Calculated properties

RPBE predicts that the (10-11) face of Zr2Ni3Al5 in R3m (slab: large) has a hydrogen adsorption energy calculated with the RPBE functional of -0.66 eV, a RPBE adsorption energy of CO of -2.02 eV and an E_ads(H) − E_ads(CO) (RPBE) of 1.36 eV. RPBE gives the (0001) face of Ti4SiN3 in P63/mmc (slab: large) a hydrogen adsorption energy calculated with the RPBE functional of -1.21 eV. RPBE gives the (111) face of NiCu3 in Pm-3m a hydrogen adsorption energy calculated with the RPBE functional of -0.336 eV, a RPBE adsorption energy of CO of -1.49 eV and an E_ads(H) − E_ads(CO) (RPBE) of 1.15 eV. RPBE predicts that the (001) face of BaSb3 in C2/m has a hydrogen adsorption energy calculated with the RPBE functional of 0.80 eV. RPBE gives the (101) surface of CaNb3O6 in Immm a hydrogen adsorption energy calculated with the RPBE functional of -0.10 eV. RPBE gives ZrMoSi in Pnma a hydrogen adsorption energy calculated with the RPBE functional of -0.934 eV. RPBE predicts that the (110) surface of B2 ScPt in Pm-3m has a hydrogen adsorption energy calculated with the RPBE functional of -0.31 eV, a sulfur adsorption energy calculated with the RPBE functional of -2.13 eV and a RPBE adsorption energy difference E_ads(H) − E_ads(S) of 1.82 eV. RPBE gives Ca2In in Pnma (remark: −0.50 eV on another face) a hydrogen adsorption energy calculated with the RPBE functional of -0.71 eV. RPBE predicts that the (110) face of In2SnS in I-42d (remark: relaxed again to a volume 10% larger than its try's) has a hydrogen adsorption energy calculated with the RPBE functional of 0.60 eV. RPBE predicts that the (010) surface of Ag2CdSnSe3S in Cm (remark: relaxed again to a volume 10% larger than its try's) has a hydrogen adsorption energy calculated with the RPBE functional of 0.38 eV. RPBE gives SrMg5 in P63/mmc a hydrogen adsorption energy calculated with the RPBE functional of -0.52 eV, an oxygen adsorption energy calculated with the RPBE functional of -2.25 eV and a RPBE adsorption energy difference E_ads(H) − E_ads(O) of 1.72 eV. RPBE gives the (100) surface of LaOsGe3 in I4mm a hydrogen adsorption energy calculated with the RPBE functional of -0.539 eV, a RPBE adsorption energy of CO of -2.11 eV and an E_ads(H) − E_ads(CO) (RPBE) of 1.57 eV.